First-principles data

crystal & space group & case & method & result \\
\hline
cubic Ca$_3$Ru$_4$Ge$_4$ (calcium ruthenium germanide) & I$\bar{4}$3m & - & HSE06 & density of states within about 0.4 eV of the Fermi level 0.368 states/eV per atom \\
rhombohedral ScIn$_3$GaN$_5$ (scandium indium gallium nitride) & R3m & (11$\bar{2}$0) surface plane, 5.2 Å thick layer & r²SCAN+rVV10 & electron affinity 4.1 eV \\
B3P2Sb & P3m1 & - & r2SCAN & lattice constant a 3.386 Å; lattice constant c 16.62 Å \\
cubic ZrRhAs (zirconium rhodium arsenide) & F$\bar{4}$3m & - & r2SCAN & volume 19 Å³/atom \\